{"compound": "Y4Ga2O9", "space_group": "No. 14", "system": "300 K", "method": "r2SCAN", "frequency below which heat is carried (50%) [cm-1]": 42, "frequency below which heat is carried (90%) [cm-1]": 123}